Simulation summary

formula	space group	theory	result
Na5Cm4Si4O16F	I-4	DFT-r2SCAN	shortest Si–O bond length 1.62 Å; shortest Cm–O bond length 2.34 Å; shortest Na–O bond length 2.43 Å; shortest Cm–F bond length 2.59 Å
Pd8SnBi2	Immm	DFT-r2SCAN	shortest Pd–Sn bond length 2.79 Å; shortest Pd–Bi bond length 2.80 Å; closest Pd–Pd contact distance 2.82 Å
Nb6IrPt	Pm-3	DFT-r2SCAN	closest Nb–Nb contact distance 2.56 Å; shortest Nb–Ir bond length 2.88 Å; shortest Nb–Pt bond length 2.89 Å
Co4NiPt	P6/mmm	DFT-r2SCAN	closest Co–Co contact distance 2.33 Å; shortest Ni–Pt bond length 2.49 Å
calcite-type SrCO3	-	DFT-r2SCAN	shortest C–O bond length 1.29 Å; shortest Sr–O bond length 2.52 Å
MnFeGa2	P4/mmm	DFT-r2SCAN	shortest Fe–Ga bond length 2.66 Å; shortest Mn–Ga bond length 2.66 Å
YBi3Ru4O14	R-3m	DFT-r2SCAN	shortest Ru–O bond length 1.99 Å; shortest Y–O bond length 2.16 Å; shortest Bi–O bond length 2.25 Å
CaLaAl	P63/mmc	DFT-r2SCAN	shortest La–Al bond length 3.16 Å; closest Ca–Ca contact distance 3.49 Å
Bi2MnF11	C2/c	r2SCAN+U	shortest Mn–F bond length 1.74 Å; shortest Bi–F bond length 2.20 Å
C6H8N2O4	P21/c	r2SCAN+rVV10	shortest H–O bond length 1.03 Å; shortest C–H bond length 1.08 Å; shortest C–O bond length 1.22 Å; shortest C–N bond length 1.33 Å
CuPdTe4	P2/m	DFT-r2SCAN	shortest Cu–Te bond length 2.61 Å; shortest Pd–Te bond length 2.65 Å
Rb3Ca2HgF9	P-3m1	DFT-r2SCAN	shortest Ca–F bond length 2.21 Å; shortest Hg–F bond length 2.28 Å; shortest Rb–F bond length 3.12 Å
Li3PaSn2Se6	C2/m	DFT-r2SCAN	shortest Pa–Se bond length 2.78 Å; shortest Li–Se bond length 2.81 Å; shortest Sn–Se bond length 2.96 Å
Li6NI2Br	I4/m	DFT-r2SCAN	shortest Li–N bond length 1.92 Å; shortest Li–Br bond length 2.72 Å; shortest Li–I bond length 2.98 Å
C36 HfZn2	P63/mmc	DFT-r2SCAN	closest Zn–Zn contact distance 2.50 Å; shortest Hf–Zn bond length 3.01 Å
C11H6ClMnO4S	P-1	r2SCAN+rVV10	shortest H–C bond length 1.08 Å; shortest C–O bond length 1.14 Å; closest C–C contact distance 1.39 Å; shortest C–Cl bond length 1.74 Å; shortest Mn–C bond length 1.79 Å; shortest C–S bond length 1.84 Å
KPuO4	C2/c	r2SCAN+U	shortest Pu–O bond length 1.79 Å; shortest K–O bond length 2.68 Å
SrNi2In	R-3m	DFT-r2SCAN	shortest Ni–In bond length 2.55 Å; shortest Sr–Ni bond length 2.89 Å
YSi3	Cmcm	DFT-r2SCAN	closest Si–Si contact distance 2.35 Å; shortest Y–Si bond length 2.91 Å
Ba3GeN	C2/m	r2SCAN+rVV10	closest Ge–Ge contact distance 2.56 Å; shortest Ba–N bond length 2.64 Å
K2AgGeBr5	Cmc21	r2SCAN+rVV10	shortest Ag–Br bond length 2.57 Å; shortest Ge–Br bond length 2.63 Å; shortest K–Br bond length 3.19 Å
La2AgIn3	Pmm2	DFT-r2SCAN	shortest Ag–In bond length 2.81 Å; closest In–In contact distance 2.90 Å; shortest La–In bond length 3.39 Å; shortest La–Ag bond length 3.42 Å
Ca2Au6Ge	P-3m1	DFT-r2SCAN	shortest Au–Ge bond length 2.61 Å; shortest Ca–Au bond length 3.15 Å
Sr2PtP	P21/m	r2SCAN+rVV10	shortest Pt–P bond length 2.44 Å; shortest Sr–P bond length 3.03 Å; shortest Sr–Pt bond length 3.03 Å
Y3Sc4Se8	C2/m	DFT-r2SCAN	shortest Sc–Se bond length 2.74 Å; shortest Y–Se bond length 2.79 Å
K2CaMnCl6	R-3	r2SCAN+U+rVV10	shortest Mn–Cl bond length 2.53 Å; shortest Ca–Cl bond length 2.69 Å; shortest K–Cl bond length 3.11 Å
Rb3Pb2CoF9	P-3m1	r2SCAN+U	shortest Co–F bond length 2.04 Å; shortest Pb–F bond length 2.38 Å; shortest Rb–F bond length 3.17 Å
Gd4UN5	I4/m	DFT-r2SCAN	shortest U–N bond length 2.33 Å; shortest Gd–N bond length 2.47 Å
ZrMn6Ga6	Imm2	DFT-r2SCAN	closest Mn–Mn contact distance 2.51 Å; shortest Mn–Ga bond length 2.56 Å; shortest Zr–Ga bond length 2.90 Å
Li4FeAsO6	C2	r2SCAN+U	shortest As–O bond length 1.84 Å; shortest Fe–O bond length 2.01 Å; shortest Li–O bond length 2.02 Å
CeRuH5	Immm	DFT-r2SCAN	shortest Ru–H bond length 1.69 Å; shortest Ce–H bond length 2.50 Å
Na3OsO4	P2/c	DFT-r2SCAN	shortest Os–O bond length 1.91 Å; shortest Na–O bond length 2.26 Å